Simulation summary

BeMgCd2Te2Se2 (space group Cmm2) / HSE06 (remark: doubtful: it includes the strain energy of another functional's geometry) / BeMgCd2Te4–BeMgCd2Se4 mixing energy (P-42m endmembers as reference) 20.51 meV per atom